AuSb2O6 in P42/mnm; r2SCAN meta-GGA; O 2p orbital occupancy per atom 5.0; barycentre of the filled part of the O 2p band referenced to the Fermi energy -4.42 eV